Calculated properties

## K4Na4Si3GeAs8 [C2]
DFT-LDA results
remark: doubtful: it includes the strain energy of another functional's geometry
energy of mixing ΔE_mix (reference states: KNaGeAs2 and KNaSiAs2, both in space group Ima2): 0.420 meV per atom

## ordered KNaSi0.5Ge0.5As2 [C2, no. 5]
PET-OMAD-S (machine-learned potential) results
energy of mixing ΔE_mix (reference states: KNaGeAs2 and KNaSiAs2, both in space group Ima2): 0.622 meV per atom